orthorhombic B2CLu (Pbam), germanium replacing carbon, 1 in 8; HISS; density of states within about 0.4 eV of the Fermi level: 0.141 states/eV per atom
cubic CaSnZn (F-43m), neutral calcium antisite on the tin site, 24-atom cell; DFT (LDA); density of states within about 0.4 eV of the Fermi level: 0.304 states/eV per atom
tetragonal AuPdSn4 (P4/mmm); DFT-r2SCAN; density of states within about 0.4 eV of the Fermi level: 0.402 states/eV per atom
ScPd2Ga (Fm-3m), Pb substituting for Ga, 25% Pb; DFT-HSE06; density of states within about 0.4 eV of the Fermi level: 0.383 states/eV per atom
orthorhombic Ga4La2ScZn3 (C222), silver replacing zinc (4-fold site), 1 in 9; r²SCAN+SOC; density of states within about 0.4 eV of the Fermi level: 0.414 states/eV per atom
tetragonal Ca4NSn2 (I41/amd), oxygen replacing nitrogen, 1 in 4; r²SCAN+SOC; density of states within about 0.4 eV of the Fermi level: 0.457 states/eV per atom
triclinic Mo8Ta3W (P1), neutral vacancy on the tantalum sublattice (site 2 of 3), 24-atom cell; DFT-HSE06; density of states within about 0.4 eV of the Fermi level: 0.514 states/eV per atom
trigonal Cu2NiZn3 (P-3m1); HSE12s; density of states within about 0.4 eV of the Fermi level: 0.256 states/eV per atom
tetragonal MoSiV2 (P42/mmc); DFT (LDA) (remark: doubtful: the average over energy may be far from the value at the Fermi level itself, and can even change the other way); density of states within about 0.4 eV of the Fermi level: 0.831 states/eV per atom
trigonal Ga3Ir2Sc3 (P31m); DFT-r2SCAN; density of states within about 0.4 eV of the Fermi level: 0.568 states/eV per atom
tetragonal AlCrCu (P4/nmm); DFT-PBEsol; density of states within about 0.4 eV of the Fermi level: 0.472 states/eV per atom
orthorhombic AlAu3Ca2Ga4 (C222), indium replacing gallium (site 2 of 3), 1 in 12; r²SCAN+SOC; density of states within about 0.4 eV of the Fermi level: 0.388 states/eV per atom
monoclinic As4NiPdSr2 (Pm); DFT-PBEsol; density of states within about 0.4 eV of the Fermi level: 0.404 states/eV per atom
monoclinic NbS7SeW3 (Cm); vdW-DF-C09; density of states within about 0.4 eV of the Fermi level: 0.285 states/eV per atom
Ba3Pt4Zn7 (P-1); DFT-HSE06; density of states within about 0.4 eV of the Fermi level: 0.355 states/eV per atom
Hf2Zr2C3 (P-1), O substituting for C (next to 3 Hf and 3 Zr), 1 in 12; DFT (LDA); density of states within about 0.4 eV of the Fermi level: 0.357 states/eV per atom
tetragonal AlMg7 (I4/mmm), neutral vacancy on the magnesium sublattice (next to 12 Mg), 40-atom cell; OFR2; density of states within about 0.4 eV of the Fermi level: 0.449 states/eV per atom
TiPd2 (I4/mmm), Cd substituting for Ti, 1 in 9; DFT-HSE06; density of states within about 0.4 eV of the Fermi level: 0.453 states/eV per atom
monoclinic Al2GaNi3Zn (C2/m); BLYP; density of states within about 0.4 eV of the Fermi level: 0.474 states/eV per atom
V3W4C2N5 (P3m1); DFT-HSE06; density of states within about 0.4 eV of the Fermi level: 0.236 states/eV per atom
trigonal Co8Nb2TaTi (P3m1), platinum replacing cobalt (site 4 of 4), 1 in 24; DFT-r2SCAN (remark: doubtful); density of states within about 0.4 eV of the Fermi level: 1.189 states/eV per atom; spin polarisation near the Fermi level: -19.34 %; net spin moment of the cell: 35.29 μB; largest spin moment on one atom: 1.796 μB
tetragonal Al3Ni2Pt (P4/mmm), lead replacing aluminum (14-fold site), 1 in 12; DFT (LDA); density of states within about 0.4 eV of the Fermi level: 0.390 states/eV per atom
tetragonal Nb5Se4 (I4/m); TASK; density of states within about 0.4 eV of the Fermi level: 0.484 states/eV per atom
omega-phase Ti; mBEEF; density of states within about 0.4 eV of the Fermi level: 1.049 states/eV per atom